r2SCAN+rVV10 gives the band of the Si-H stretch of SiH bonded to three Si (3 modes per cell) at the reacting site before the step Cl* + H* → HCl(g) (at two bonded surface atoms (Si-Cl and Si-H)) on H-terminated Si(110) (apart from the reaction site) (supercell cross-section 1.3 nm²) a mean length of the stretching bonds of 1.492 Å and a Cartesian force constant between the bond's two atoms (along the bond) of 16.1 eV/Å².

DFT (PBEsol) predicts that the band of the O-H stretch of weakly hydrogen-bonded OH bonded to Si (3 modes per cell) at the reacting site after the step O-H* + HfCl4 → O-HfCl3* + HCl on amorphous SiO2 with 4.1 OH per nm² (1.5 nm² cell) (remark: one small patch, and a learned potential made the glass; the product may have lower forms) has a mean length of the stretching bonds of 0.980 Å.

DFT (PBEsol) predicts that the band of the antisymmetric N-H stretch of weakly hydrogen-bonded NH2 bonded to Si (one mode per cell) at the reacting site after the step N-H* + SiMe3Cl → N-SiMe3* + HCl on β-Si3N4(0001) with 6.0 NH2 and 6.0 NH per nm² (1.5 nm² cell) (remark: the product may have lower forms) has a mean length of the stretching bonds of 1.021 Å.

rev-vdW-DF2 predicts that the band of the O-H stretch of OH bonded to two Al and Hf (one mode per cell) at the reacting site after the step O-H* + Hf(OMe)4 → O-Hf(OMe)3* + MeOH on (0001)-oriented α-Al2O3 with a hydroxylated surface (15.3 bridging OH sites/nm²) (supercell cross-section 1.4 nm²) (remark: the product may have lower forms) has a mean length of the stretching bonds of 0.978 Å.